Computed values

Q: What does r2SCAN+rVV10 give for monoclinic NbTiTe4 [#10]?
A: The computed E_gap with SO coupling is 0.00 eV.